Calculated properties

* Sr5Bi3H (space group I4/mcm): r2SCAN+rVV10 mean atomic volume 33.7 A^3/atom
* Ca4Pd2Pt (space group R-3m): DFT (r2SCAN) mean atomic volume 24.5 A^3/atom
* CaHfNi2 (space group P4/mmm): DFT (r2SCAN) formation energy -0.26 eV per atom
* C4H7Cl3O (space group P21/c): r2SCAN with spin–orbit coupling r2SCAN band gap with spin-orbit coupling 3.79 eV
* Ca2MgPt3Zn4 (space group P-4m2): DFT (r2SCAN) spectral width of the hyperbolic regime 0.00 eV, mean interband ε″ (800–2500 nm) 46
* Pb2GeI6 (space group R-3m): r2SCAN+rVV10 effective hole mass parallel to the ab plane 1.9 mₑ, effective hole mass along the crystallographic c axis 1.9 mₑ
* Rb5SbO5 (space group C2): DFT (r2SCAN) mean atomic volume 21.5 A^3/atom
* CeRhIn (space group P-62m): DFT (r2SCAN) Ce 5d contribution to N(EF) in states per eV per Ce atom 0.67, Ce 4f contribution to N(EF) in states per eV per Ce atom 2.91, Rh 4d contribution to N(EF) in states per eV per Rh atom 0.34, In 5s contribution to N(EF) in states per eV per In atom 0.040, In 5p contribution to N(EF) in states per eV per In atom 0.52
* Sc2CoNiAl4 (space group Amm2): DFT (r2SCAN) cobalt electric field gradient (Vzz) -1.52 ×10²¹ V/m², EFG asymmetry parameter η at the Co site 0.54, absolute value of eQV_zz/h at the cobalt nucleus 15.4 MHz, frequency of the uppermost Co NQR line 3.20 MHz, nickel electric field gradient (Vzz) 1.68 ×10²¹ V/m², EFG asymmetry parameter η at the Ni site 0.89
* Na3Ce2PrS6 (space group C2/m): DFT (r2SCAN) (remark: 4f levels left out) distance to the convex hull 0.0 meV per atom, calculated density 3.79 g/cm³, net magnetic moment excluding Pr 4f moments 2 μB per formula unit
* Hf4AlSnN2 (space group P-6m2): DFT (r2SCAN) average Bader charge of Hf 1.45 e, average Bader charge of Al -0.87 e, average Bader charge of Sn -0.98 e, average Bader charge of N -1.98 e
* NiRhIr2 (space group I-4m2): DFT (r2SCAN) mean Ni spin magnetic moment including the spin polarization it induces 1.17 μB
* ordered In0.25Al0.75As (space group P-43m): r2SCAN with spin–orbit coupling spin-orbit splitting energy Δ0 of the valence band 0.31 eV, valence-band spin splitting 0.00 meV, spin-splitting energy ΔE (CB) 0.00 meV
* RbUS4 (space group C2/c): r2SCAN+rVV10 electron DOS effective mass 13 mₑ, effective DOS Nc (T = 300 K) 1.2e+21 per cm³, gap to the next-higher conduction band in the same spin channel 0.00 eV, effective mass of a hole (m*h) 11 mₑ, hole DOS effective mass 13 mₑ, effective density of states for holes at T = 300 K 1.2e+21 per cm³
* NpO2Cl (space group P21/m): r2SCAN+rVV10 shifted to the HSE06 gap long-wavelength refractive index 2.18, ion-clamped dielectric constant 4.75, refractive index n (λ = 589 nm) 2.29, long-wavelength birefringence 0.194, optical anisotropy Δn (589 nm) 0.230, Abbe value 13
* Rb2CeI4Cl2 (space group C2/m): r2SCAN+rVV10 electron DOS effective mass 36 mₑ, effective DOS Nc (T = 300 K) 5.3e+21 per cm³, gap to the next-higher conduction band 0.13 eV, effective mass of a hole (m*h) 1.9 mₑ, hole DOS effective mass 4.6 mₑ, effective density of states for holes at T = 300 K 2.5e+20 per cm³
* MgF2·2H2O (space group C2/m): r2SCAN+rVV10 hole effective mass at 16° from the c axis 1.4 mₑ, m* of holes at 16° from the normal to (100) 3.2 mₑ
* SrCuGe (space group P-6m2): DFT (r2SCAN) average Bader charge of Sr 1.39 e, average Bader charge of Cu -0.45 e, average Bader charge of Ge -0.94 e
* PaUO5 (space group C2/c): DFT (r2SCAN) number of electrons in occupied 5f states per U atom 2.6, band center ε_5f − E_VBM of occupied U states -2.09 eV, number of electrons in occupied 2p states per O atom 4.5, band center ε_2p − E_VBM of occupied O states -3.73 eV
* K2CuNbSe4 (space group Fddd): r2SCAN+rVV10 shifted to the HSE06 gap theoretical absorption onset relative to the band gap 0.26 eV, direct-transition absorption onset at α = 10 × 10⁴ cm⁻¹ 2.91 eV, direct absorption coefficient at 589 nm 0.00 per μm, ideal solar conversion efficiency of a 0.5 micron thick PV cell without phonon-assisted absorption 7.2 %
* GdLu3S6 (space group P21/m), 155Gd Mössbauer parameters: DFT (r2SCAN) Gd isomer shift relative to the SmPd3 source 0.61 mm/s, electric quadrupole interaction parameter eQV_zz for gadolinium -1.40 mm/s, gadolinium electric field gradient (Vzz) -3.18 ×10²¹ V/m², EFG asymmetry parameter η at the Gd site 0.86
* KTlHgF6 (space group P312): r2SCAN shifted to the HSE06 gap index of refraction at 589 nm for light polarized perpendicular to the c-axis 1.56, RI at 589 nm (along c) 1.51
* CaScAu2 (space group P4/mmm): DFT (r2SCAN) average atomic basin volume of calcium from Bader analysis 14.0 Å³, average atomic basin volume of scandium from Bader analysis 10.9 Å³, average atomic basin volume of gold from Bader analysis 30.3 Å³
* Y2Rh7P4 (space group Pmn21): DFT (r2SCAN) worst-axis ρ0λ 87.8 ×10⁻¹⁶ Ω m²